crystal	symmetry	system	functional	result
monoclinic Cu2Zr7Te2	No. 12	NM calculation	r2SCAN	volumetric mass density 7.38 g/cm³; cohesive energy (E_coh) 5.17 eV atom⁻¹; Fermi-level density of states 1.042 per eV per atom
Li4YCuSn2	R3m	-	r2SCAN	total magnetic moment per atom 0.00 Bohr magnetons per atom
Nb2WB2	P4/mbm	-	PBE	volumetric mass density 10.52 g/cm³; decomposition energy ΔEd (compound minus competing phases) -1 meV/atom; cohesive energy (E_coh) 7.61 eV atom⁻¹; Fermi-level density of states 0.27 per eV per atom
ZnMnPN3	Cc	-	r²SCAN+rVV10	V/N 10.7 A^3/atom
cubic Ir6Zr5Ge6	No. 229	-	PBE	total magnetic moment per atom 0.00 Bohr magnetons per atom
Li2Pd	Fm-3m	-	r2SCAN	volumetric mass density 3.79 g/cm³; decomposition energy ΔEd (compound minus competing phases) 273 meV/atom; cohesive energy (E_coh) 2.49 eV atom⁻¹; Fermi-level density of states 0.15 per eV per atom
hexagonal In3Ni6Ce	No. 191	-	PBE	volumetric mass density 8.62 g/cm³; decomposition energy ΔEd (compound minus competing phases) 109 meV/atom; cohesive energy (E_coh) 4.17 eV atom⁻¹; Fermi-level density of states 1.03 per eV per atom
tetragonal Co2USi2	No. 139	-	r2SCAN	theoretical energy band gap 0.00 eV
tetragonal MgPbTl2Te4	No. 121	-	HSE06	total magnetic moment per atom 0.00 Bohr magnetons per atom
orthorhombic AlPtSc	No. 62	-	the RPA on formation and cohesion (on PBEsol's orbitals)	ACFDT-RPA formation energy -1.18 eV atom⁻¹
Eu2IrGa	Amm2	-	r2SCAN	total magnetic moment per atom 3.56 Bohr magnetons per atom
rhombohedral Y2K2GeTe5	No. 160	-	HSE06	theoretical minimum direct band gap 2.33 eV
AgMoF8	I-4m2	-	r²SCAN+U	highest magnetic moment on any atom 0.55 μB; magnetization 0.00 T; E(lowest non-FM order) − E(FM) -28 meV per magnetic atom
cubic MnNiAc2O6	No. 225	transition: Curie	r²SCAN+U fit to orders	Curie-Weiss temperature from energy mapping 461 K; magnon bandwidth from energy mapping 265 meV; spin stiffness D (fit to magnetic orderings) 184 meV Å²
triclinic iron(II) diphosphate (Fe2P2O7)	No. 2	-	r²SCAN+U	highest magnetic moment on any atom 3.43 μB; magnetization 0.00 T; E(lowest non-FM order) − E(FM) -1 meV per magnetic atom
CsTlAl2O4	F-43m	-	HSE06	V/N 16.4 A^3/atom